compound & system & theory & remark & result \\
\hline
Zr(NMe2)4 adsorbed on fluorinated α-Al2O3(0001), with 15.3 bridging F per nm² & coverage 0.73 per nm², intact & r²SCAN+rVV10 & - & net Bader charge on the adsorbate 0.05 e; vacuum level shift on adsorption 0.05 eV \\
cyclo-C(CHC)CCCHCH adsorbed on Ru(0001) & - & rev-vdW-DF2 & - & net Bader charge on the adsorbate -1.18 e; work function change on adsorption (one adsorbate per 1.02 nm²) -0.61 eV; highest harmonic wavenumber of the adsorbate 3120 cm-1 \\
SiH$_3$ on the (111) surface of copper & - & rev-vdW-DF2 & - & net Bader charge on the adsorbate -0.01 e; work function change on adsorption (one adsorbate per 0.9 nm²) -0.15 eV; highest harmonic wavenumber of the adsorbate 2109 cm-1 \\
cyclo[C(CH2CH3)(O)CCHCHCHCH] adsorbed on Mo(321) & - & rev-vdW-DF2 & - & net Bader charge on the adsorbate -1.83 e; work function change on adsorption (one adsorbate per 1.11 nm²) -0.66 eV; highest harmonic wavenumber of the adsorbate 3096 cm-1 \\
HCl on Al-terminated theta-phase CuAl$_2$(001) with a preadsorbed chlorine density of 9.6 × 10¹⁴ atoms/cm² & 1.46 nm² cell & rev-vdW-DF2 & the surface itself rearranges; the layer has a lower arrangement that the search missed; may include a further rebuilding of the surface & net Bader charge on the adsorbate -0.03 e; work function change on adsorption 0.06 eV; highest harmonic wavenumber of the adsorbate 2541 cm-1 \\
CH2CHCHCH2O adsorbed on Rh(111) & - & rev-vdW-DF2 & - & net Bader charge on the adsorbate -0.52 e; work function change on adsorption (one adsorbate per 1.01 nm²) -0.84 eV; highest harmonic wavenumber of the adsorbate 3047 cm-1 \\
Mo(CO)6 adsorbed on Si(100)-(2×1), with one H on each dimer atom & coverage 0.85 per nm², intact & r²SCAN+rVV10 & - & net Bader charge on the adsorbate -0.05 e; vacuum level shift on adsorption -0.02 eV \\
SiMe2(NMe2)2 adsorbed on α-quartz SiO2(0001) with 9.7 geminal silanols per nm² & coverage 0.70 per nm², intact & r²SCAN+rVV10 & - & net Bader charge on the adsorbate 0.15 e; vacuum level shift on adsorption -0.93 eV \\
Al(CH3CH(CH2)CH3)(Me-amd) adsorbed on Al/Rh-terminated RhAl(110) & Me-amd: N,N'-dimethylacetamidinate & rev-vdW-DF2 & - & net Bader charge on the adsorbate 0.50 e; work function change on adsorption (one adsorbate per 1.77 nm²) -0.90 eV; highest harmonic wavenumber of the adsorbate 3045 cm-1 \\
Hf(NH$_3$)I$_3$ on Hf/N-terminated HfN(100) & - & rev-vdW-DF2 & the program warned about an electronic state & net Bader charge on the adsorbate -0.49 e; work function change on adsorption (one adsorbate per 1.03 nm²) 0.08 eV; highest harmonic wavenumber of the adsorbate 3434 cm-1 \\
adsorbed CH$_3$C on the Al-terminated γ-TiAl(110) surface & - & rev-vdW-DF2 & - & net Bader charge on the adsorbate -1.78 e; work function change on adsorption (one adsorbate per 1.37 nm²) -0.16 eV; highest harmonic wavenumber of the adsorbate 2944 cm-1 \\
CH2C(O)O adsorbed on Ir(111) precovered with 9.7 O per nm² & 1.03 nm² cell & rev-vdW-DF2 & the layer rearranges into a higher form than its reference, and a lower one may exist; the search may have missed a lower arrangement of the layer & net Bader charge on the adsorbate -0.60 e; work function change on adsorption -0.16 eV; highest harmonic wavenumber of the adsorbate 3101 cm-1 \\